First-principles data

ScTaS4 [P2/m, no. 10], two-dimensional crystal, 1 layer thick
functional: r2SCAN-L
remark: doubtful: it includes the strain energy of another functional's geometry
E_form: -1.48 eV per atom

Ba3SrCa2Pd3Ag3 [C2, no. 5]
functional: DFT-LDA
remark: doubtful: it includes the strain energy of another functional's geometry
E_form: -0.38 eV per atom